Computed values

crystal	symmetry	system	theory	remark	²⁷Al Fermi contact coupling A_iso [MHz]	axial hyperfine coupling constant b of ²⁷Al with A∥ = a + 2b [MHz]
alpha-Al₂O₃	R3̄c	aluminum monovacancy, charge +2, spin 3/2, about C1 symmetry, nucleus: Al with 6 O at 1.82 to 1.99 Å, 1.94 Å from the atom with the most spin	HSE06	a lower, rearranged state exists; the state is in doubt; the isotropic part lacks core polarization	-7.91	0.44
wurtzite AlN	P63mc	interstitial H next to interstitial H, charge -1, spin 1/2, about C3v symmetry, nucleus: Al with 4 N at 1.84 to 1.91 Å, 3.97 Å from the atom with the most spin, mean of 3 alike	DD-PBE0 on HSE06 geometries	this charge is never the stable one; the isotropic part lacks core polarization	41.3	3.89